According to r²SCAN, Y$_3$Rh$_5$Ga$_2$ (space group P4/mbm, tetragonal) has an interband part of Im ε(ω) at a photon energy of 3 eV of 9.1 and an interband part of Im ε(ω) at a photon energy of 5 eV of 9.6.
At the r²SCAN+rVV10 shifted to the HSE06 gap level, Tl3IrF7 (space group Cm) shows a theoretical excess of the optical onset over the energy gap of 0.04 eV, an optical absorption edge at 10 μm⁻¹ (direct transitions only) of 2.55 eV, an α$_{direct}$ at λ = 589 nm of 2.2 per μm and a photovoltaic efficiency limit of a 0.5 μm film from direct optical transitions of 23.0 %.
According to r²SCAN, Nb2Ni3Se8 (space group Pbam) has a compression modulus of 32 GPa.
According to r²SCAN, SrIrPdGa$_2$ (space group P4/nmm, tetragonal) has a ρλ product along the least favorable axis of 22.4 ×10⁻¹⁶ Ω m².
At the r²SCAN level, Nb$_4$AuInC$_2$ (space group P$\bar{6}$m2, hexagonal) shows a N(E$_F$) with SOC of 0.39 per eV per atom.
At the r²SCAN level, Ga$_5$Al (space group Cmmm, orthorhombic) shows a volume per atom of 17 Å^3/atom.
According to r²SCAN+rVV10, Fr$_4$Ca$_3$Cl$_{10}$ (space group I4/mmm, tetragonal) has a ΔE(VB1–VB2) of 0.00 eV.
According to r²SCAN+rVV10, CH$_3$O$_3$PPb (space group R$\bar{3}$, rhombohedral) has a compression modulus of 15 GPa.
At the r²SCAN+rVV10 level, ZnGa$_2$TeSe$_3$ (space group P1, triclinic) shows a Zn 3d orbital occupancy per atom of 10, a zinc 3d band centre (filled states only, valence band top at zero) of -6.73 eV, a Ga 4s orbital occupancy per atom of 1.1, a gallium 4s band centre (filled states only, valence band top at zero) of -7.22 eV, a Ga 4p orbital occupancy per atom of 1.8 and a Te 5s orbital occupancy per atom of 1.7.
At the r²SCAN level, Mg$_6$IrAg$_5$ (space group Immm, orthorhombic) shows an interband part of Im ε(ω) at a photon energy of 3 eV of 6.4 and an interband part of Im ε(ω) at a photon energy of 5 eV of 3.8.
According to r²SCAN, AgSiTeO$_6$ (space group C2/c, monoclinic) has a splitting between the top valence band and the next same-spin band of 0.10 eV.
According to r²SCAN+rVV10, NpPo (space group R$\bar{3}$m, rhombohedral) has a ρλ product along the least favorable axis of 27.6 ×10⁻¹⁶ Ω m².